Calculated properties

CdHg2SeTe2 in P3m1
functional: PET-OMAD-S+D3(BJ) (machine-learned potential)
remark: without LO-TO splitting
highest-frequency Γ mode without LO–TO splitting: 168 cm^-1

ordered Sc0.5In0.5N in P4/mmm, uniaxial strain ε = -0.75% along [001]
functional: DFT (PBEsol)
remark: without LO-TO splitting
highest-frequency Γ mode without LO–TO splitting: 521 cm^-1

calcium bromide chloride (CaBrCl) in P2/m, under biaxial strain of +2.4% in the (001) plane
functional: DFT (PBEsol)
remark: without LO-TO splitting
highest-frequency Γ mode without LO–TO splitting: 227 cm^-1

CuW2O6 in Fm-3m
functional: PET-OMAD-S (machine-learned potential)
remark: without LO-TO splitting
highest-frequency Γ mode without LO–TO splitting: 991 cm^-1

ThNi2Ge2 in I4/mmm, +0.75% biaxial strain in the (001) plane
functional: DFT (PBEsol)
remark: without LO-TO splitting
highest-frequency Γ mode without LO–TO splitting: 254 cm^-1

Nb5Ti2 in C2/m
functional: MACE-MPA-0 (machine-learned potential)
remark: without LO-TO splitting
highest-frequency Γ mode without LO–TO splitting: 173 cm^-1

marcasite-type RuSb2 in Pnnm, +2% biaxial strain in the (001) plane
functional: rev-vdW-DF2
remark: without LO-TO splitting
highest-frequency Γ mode without LO–TO splitting: 213 cm^-1

LuN3Sc2 in Immm, uniaxial strain ε = +0.8% along [001]
functional: r2SCAN meta-GGA
remark: without LO-TO splitting
highest-frequency Γ mode without LO–TO splitting: 560 cm^-1

NaLaTi2O6 in I-42m, +1.2% biaxial strain in the (001) plane
functional: DFT (PBEsol)
remark: without LO-TO splitting
highest-frequency Γ mode without LO–TO splitting: 810 cm^-1

Al5As4InP2 in Pmm2
functional: PET-OMat-S (machine-learned potential)
remark: without LO-TO splitting
highest-frequency Γ mode without LO–TO splitting: 423 cm^-1

N6Nb3Ta2Zr in Cm
functional: PET-MAD-S 1.6 (machine-learned potential)
remark: without LO-TO splitting
highest-frequency Γ mode without LO–TO splitting: 680 cm^-1

δ-tungsten mononitride in P-6m2, under biaxial strain of +2% in the (0001) plane
functional: DFT-LDA
remark: without LO-TO splitting
highest-frequency Γ mode without LO–TO splitting: 481 cm^-1

molybdenum(IV) telluride (MoTe2), 2D slab, isotropic in-plane strain of +0.5%
functional: DFT-LDA
remark: without LO-TO splitting
highest-frequency Γ mode without LO–TO splitting: 299 cm^-1

AlAsInP in R3m
functional: PET-OMAD-S+D3(BJ) (machine-learned potential)
remark: without LO-TO splitting
highest-frequency Γ mode without LO–TO splitting: 395 cm^-1

MoN6W5 in Pmm2
functional: PET-OMAD-S (machine-learned potential)
remark: without LO-TO splitting
highest-frequency Γ mode without LO–TO splitting: 528 cm^-1

AlB5N4P2 in Amm2
functional: GFN1-xTB (tight binding)
remark: without LO-TO splitting
highest-frequency Γ mode without LO–TO splitting: 1341 cm^-1

ordered Sn0.125Si0.375Ge0.5 in I-42m, shear strain of +1.2% between the [001] and [110] directions
functional: SevenNet-0 (machine-learned potential)
remark: without LO-TO splitting
highest-frequency Γ mode without LO–TO splitting: 335 cm^-1

SnGe3 in P-4m2
functional: PET-OMAD-S (machine-learned potential)
remark: without LO-TO splitting
highest-frequency Γ mode without LO–TO splitting: 255 cm^-1

gamma-TiAl in P4/mmm, at 6 GPa
functional: DFT (PBE)
remark: without LO-TO splitting
highest-frequency Γ mode without LO–TO splitting: 331 cm^-1

CuTi in P6_3/mmc
functional: SevenNet-l3i5 (machine-learned potential)
remark: without LO-TO splitting
highest-frequency Γ mode without LO–TO splitting: 172 cm^-1

ordered Ge0.375Si0.625 in Cmm2, P = 6 GPa
functional: Tersoff (force field)
remark: without LO-TO splitting
highest-frequency Γ mode without LO–TO splitting: 559 cm^-1

Al2InN4Y in P2/m
functional: SevenNet-l3i5 (machine-learned potential)
remark: without LO-TO splitting
highest-frequency Γ mode without LO–TO splitting: 672 cm^-1

AlNSn2 in P6_3/mmc
functional: PET-OMAD-S (machine-learned potential)
remark: without LO-TO splitting
highest-frequency Γ mode without LO–TO splitting: 200 cm^-1

B2 AlIr in Pm-3m
functional: SevenNet-l3i5 (machine-learned potential)
remark: without LO-TO splitting
highest-frequency Γ mode without LO–TO splitting: 258 cm^-1